C₇H₈S (space group P2₁), external pressure of 2 GPa
functional: rVV10
remark: doubtful: the cell isn't fully relaxed
m_e*: 1.15 m0

N (nitrogen) (space group P6₃/mmc), (0001) in-plane biaxial strain of -1%
functional: GLLB-SC
remark: doubtful: the differences between the cells may be largely numerical noise or rounding
m_e*: 3.77 m0

Ga1 Hg2 Na1 S4 (space group P1)
functional: BEEF-vdW
m_e*: 0.12 m0

C₂₂H₁₂S₂ (space group P2₁), external pressure of 4 GPa
functional: rMS-RPBEl
m_e*: 1.65 m0

Al3 N6 Sc2 Y1 (space group Cm)
functional: DFT (PBEsol)
m_e*: 0.33 m0

LiAuH2S2 (space group Pm), at 9 GPa
functional: r2SCAN meta-GGA
remark: doubtful
m_e*: 0.40 m0

C5 Fe1 O5 (space group C2/c), external pressure of 3 GPa
functional: rVV10
m_e*: 4.42 m0

thortveitite (Sc2Si2O7) (space group C2/m), at 7.5 GPa
functional: HSE06 hybrid DFT
m_e*: 1.71 m0

CaC2 (space group I4/mmm), +4.5% biaxial strain in the (001) plane, other dimensions held
functional: DFT (PBEsol)
m_e*: 0.46 m0

Al4 O10 Ti1 Zr1 (space group Amm2)
functional: DFT-LDA
m_e*: 3.71 m0

Ga1 O6 Y3 (space group Cmc2₁), (001) in-plane biaxial strain of +2%
functional: DFT (PBEsol)
m_e*: 0.45 m0

Br4 Cl1 In1 Tl2 (space group I4mm)
functional: MVS
m_e*: 0.66 m0